First-principles data

harmonic transition-state theory on optB88-vdW//rev-vdW-DF2 gives the reaction Si3H8* → SiH3SiH2* + SiH3* on Co/Si-terminated CoSi(100) precovered with 3.2 Me-amd per nm² (1.56 nm² cell, Me-amd: N,N'-dimethylacetamidinate) (remark: the same calculation in rev-vdW-DF2 missed its lab check on clean surfaces' barriers; the layer has a lower arrangement that the search missed; the barrier may be far too high, as the path may not begin at the reactant's lowest pose; the barrier may be too low, as DFT didn't follow the whole path) a log10(k_rev/s⁻¹) at 300 °C, per site at unit coverages of -10.2 and a decadic logarithm of the reactive sticking coefficient at 300 °C in the absence of blocking by the layer of -19.8.
harmonic transition-state theory on RPBE//rev-vdW-DF2 predicts that the elementary step CH3CH2OH* → CH3CH2O* + H* on CH2CHCH2-covered Ru(0001) with 2.9 preadsorbed CH2CHCH2 per nm² (lateral cell area: 1.02 nm²) has a log10(k_rev/s⁻¹) at 300 °C, per site at unit coverages of 4.6.